Computed values

r²SCAN gives Ba2PdSn (space group Pmmn) a magnetization M of 0.0 μ_B/atom.
HSEsol predicts that SrNiO2 (space group R-3) has a magnetization M of 0.0 μ_B/atom.
r²SCAN gives Rb6Cu3Mn2TaSe4S8 (space group Fddd) (remark: the magnetic order is undecided) a magnetization M of 0.2 μ_B/atom.
r²SCAN+rVV10 gives Ca3LaAsTe2Se (space group R3m) a magnetization M of 0.0 μ_B/atom.